First-principles data

α-cristobalite SiO2(101) with 4.9 single silanols per nm², Br atom (in Br2HHfO; bonded to Hf; one of 2 alike) of the adsorbed product of the step O-HfBr3* + H2O → O-HfBr2(OH)* + HBr (earlier: HfBr4 binds at O-H and loses Br as HBr), coverage 0.61 per nm²
functional: HSE06 ΔSCF on r2SCAN+rVV10 geometries
remark: its lab check passed, but had no case like this; the product may have lower forms
core-level Br 3d5/2 binding energy (from the vacuum level of the adsorbate-free surface, calibrated to one measured line): 74.54 eV

fully oxygen-covered TiN(111), with the O adatoms extending the N sublattice and a third of them carrying H, Br atom (bonded to Hf; accepting an H bond from O; one of 4 alike) of intact adsorbed HfBr4, at a coverage of 1.08/nm²
functional: RPBE ΔSCF on r2SCAN+rVV10 geometries
remark: its lab check passed, but had no case like this; an idealized termination
core-level Br 3d5/2 binding energy (from the Fermi level, calibrated to one measured line): 69.01 eV

bare Si(100) in the p(2×2) buckled-dimer reconstruction, Br atom (bonded to Si of the surface) of reacted TiBr4 (split into Br3Ti (on Si) and Br (on Si)), at a coverage of 0.85/nm²
functional: HSE06 ΔSCF on r2SCAN+rVV10 geometries
remark: its lab check passed, but had no case like this; other products may be lower
core-level Br 3d5/2 binding energy (from the vacuum level of the adsorbate-free surface, calibrated to one measured line): 73.92 eV

clean Cu(111), Br atom (bonded to 3 Cu of the surface; one of 2 alike) of reacted SnBr4 (split into Br2Sn (on Cu) and 2 × Br (on Cu)), at a coverage of 1.14/nm²
functional: RPBE ΔSCF on r2SCAN+rVV10 geometries
remark: its lab check passed, but had no case like this; other products may be lower
core-level Br 3d5/2 binding energy (from the Fermi level, calibrated to one measured line): 68.80 eV

Ru(0001) surface with a monolayer of hydrogen adsorbed at fcc hollow sites, Br atom (bonded to 3 Ru of the surface) of adsorbed atomic Br, at a coverage of 0.99/nm²
functional: r2SCAN ΔSCF on r2SCAN+rVV10 geometries
remark: a bond of the surface opens
core-level Br 3d5/2 binding energy (from the Fermi level, calibrated to one measured line): 68.94 eV